ordered PbSnS1.5Te0.5 (P-1, no. 2), neutral S vacancy (next to 2 Pb and 4 Sn), 32-atom cell, from the pure elements by SCAN (remark: doubtful: it includes the strain energy of another functional's geometry) -> formation enthalpy 1.88 eV
BaZrSiO5 (C2/c, no. 15), neutral O vacancy (site 2 of 3), 32-atom cell, from the pure elements by DFT-PBEsol -> formation enthalpy 6.06 eV
Ag4Al7 (P1, no. 1), neutral antisite Al on the Ag sublattice (site 3 of 4), 33-atom cell, Al-rich by DFT (LDA) (remark: doubtful: it includes the strain energy of another functional's geometry) -> formation enthalpy 0.09 eV
CuTi2Bi3 (P-4m2, no. 115), neutral antisite Bi on the Ti sublattice, 24-atom cell, from the pure elements by BLYP (remark: doubtful: it includes the strain energy of another functional's geometry) -> formation enthalpy 2.35 eV
Sc2Pd5Au5 (C2/m, no. 12), neutral Pd vacancy (next to 5 Au, 4 Pd and 3 Sc), 36-atom cell, from the pure elements by DFT-HSE06 (remark: doubtful: it includes the strain energy of another functional's geometry) -> formation enthalpy 1.72 eV
AuCu6Sn5 (P-6m2, no. 187), neutral native Cu interstitial, 36-atom cell, from the pure elements by DFT-HSE06 (remark: doubtful: it includes the strain energy of another functional's geometry) -> formation enthalpy -0.85 eV
Ba4La3YTe8 (R-3m, no. 166), neutral native La interstitial, 32-atom cell, from the pure elements by vdW-DF3-opt1 (remark: doubtful: it includes the strain energy of another functional's geometry) -> formation enthalpy 2.43 eV
In4GaPSb4 (Cm), neutral Sb vacancy (site 4 of 4), 30-atom cell, from the pure elements by DFT-r2SCAN -> formation enthalpy 2.82 eV
Zr2IrPtSi2 (Pmn21), neutral Zr-on-Ir antisite, 24-atom cell, from the pure elements by DFT-r2SCAN -> formation enthalpy 2.38 eV
ordered Cd0.125Hg0.375Zn0.5S (P3m1, no. 156), neutral S vacancy (site 6 of 8), 48-atom cell, from the pure elements by DFT-r2SCAN -> formation enthalpy 3.79 eV
Ba2CuGa3Ge4 (P-4m2, no. 115), neutral native Ge interstitial, 30-atom cell, from the pure elements by DFT-HSE06 (remark: doubtful: it includes the strain energy of another functional's geometry) -> formation enthalpy 1.85 eV
Ca2IrB (R3m, no. 160), neutral Ca vacancy (site 2 of 2), 28-atom cell, from the pure elements by mBEEF (remark: doubtful: it includes the strain energy of another functional's geometry) -> formation enthalpy 1.65 eV
Pb7S3Se4 (Cm), neutral Se-on-S antisite (site 2 of 3), 42-atom cell, from the pure elements by DFT-r2SCAN -> formation enthalpy 0.03 eV
Au5Ag2Cu (C2/m), neutral Cu interstitial, 32-atom cell, from the pure elements by vdW-DF (remark: doubtful: it includes the strain energy of another functional's geometry) -> formation enthalpy 2.93 eV
TiMoS2Te2 (P-6m2, no. 187), neutral S vacancy, 24-atom cell, from the pure elements by r2SCAN+D3(BJ) -> formation enthalpy 1.13 eV
Ta2Pd9Zn (P4/mmm, no. 123), neutral Ta vacancy, 24-atom cell, from the pure elements by MACE-MPA-0 (machine-learned potential) -> formation enthalpy 2.28 eV